{"compound": "HfTaO4", "space_group": "P-4m2", "method": "SevenNet-0 (machine-learned potential)", "elastic constant C44 [GPa]": 28.36, "Poisson's ratio (Hill average)": 0.362, "longitudinal speed of sound in a polycrystal [km/s]": 4.850, "transverse speed of sound in a polycrystal [km/s]": 2.258, "elastic Debye temperature [K]": 339.8}
{"compound": "Li2PdH4", "space_group": "I4/mmm", "method": "PET-OMat-S (machine-learned potential)", "elastic constant C44 [GPa]": 8.15, "Poisson's ratio (Hill average)": 0.278, "longitudinal speed of sound in a polycrystal [km/s]": 4.133, "transverse speed of sound in a polycrystal [km/s]": 2.293, "elastic Debye temperature [K]": 361.5}